In experiments on unstrained In0.5Ga0.5P (alloy, F-43m), the band gap is 1.92 eV (298 K, totally disordered alloy, near 1:1 Ga:In). According to PBE0, trigonal ordered In$_{0.5}$Ga$_{0.5}$P (space group P3m1) (under biaxial strain of -3% in the (0001) plane) has a calculated smallest direct gap of 2.423 eV.
According to DFT-LDA, trigonal ordered Ge$_{0.875}$Si$_{0.125}$ (space group P3m1) (remark: doubtful: the gap is so narrow that the bands may be crossed or inverted) has a calculated smallest direct gap of 0.035 eV.
According to GGA-PBEsol, elpasolite Cs$_{2}$KInF$_{6}$ (space group Fm$\bar{3}$m) has a calculated smallest direct gap of 5.752 eV.
According to B3LYP, hexagonal MoSeTe (space group P$\bar{6}$m2) (under biaxial strain of -2% in the (0001) plane) has a calculated smallest direct gap of 1.599 eV.
At the PBE+D3(BJ) level, trigonal ordered W$_{0.5}$Mo$_{0.5}$S$_{1.5}$Se$_{0.5}$ (space group P3m1) (under biaxial strain of +0.5% in the (0001) plane) shows a calculated smallest direct gap of 1.563 eV.
According to rSCAN, Ta3SbN4O4 (space group Cm) has a calculated smallest direct gap of 2.814 eV.
At the HSE06@PBE level, orthorhombic SiCO$_{4}$ (space group Cmmm) (2 GPa) shows a calculated smallest direct gap of 4.404 eV.
According to GGA-PBE, ScIn2N3 (space group Cmc21) (+1% uniaxial strain along [001]) has a calculated smallest direct gap of 1.674 eV.